Calculated properties

kotoite-type trinickel diborate / HSE / formation energy -2.0 eV/atom
KLiCuPO4 (space group P2_1, no. 4) / HSE / formation energy -2.0 eV/atom
Ni6Ge3Sb (space group Amm2, no. 38) / r²SCAN / formation energy -0.3 eV/atom
PrFeSi (space group P4/nmm, no. 129) / r²SCAN / formation energy -0.5 eV/atom
TlGd9O14 (space group R3m, no. 160) / r²SCAN / formation energy -3.5 eV/atom
Ta12Au6N5 (space group C2/m), no spin / r²SCAN / formation energy -0.7 eV/atom
WNiP (space group P-62m, no. 189) / r²SCAN / formation energy -0.3 eV/atom
Ta4S (space group P4/nmm, no. 129) / optB88-vdW / formation energy -0.4 eV/atom
Ca3EuCl4F4 (space group P4mm, no. 99) / r²SCAN / formation energy -3.5 eV/atom
LaSc4GeN3 (space group Cmcm, no. 63) / r²SCAN / formation energy -1.7 eV/atom
In4Al2S9 (space group P21) / r2SCAN+rVV10 / formation energy -0.9 eV/atom
CaZn7Co15GaS32 (space group R3m, no. 160) / r²SCAN / formation energy -0.7 eV/atom